compound  space group  functional  result
LiRb2Cl3  P4/nmm  r2SCAN+rVV10  low-frequency dielectric constant 16.5
Bi12Ru4La  Im-3  r²SCAN  net spin moment 0.00 μB per atom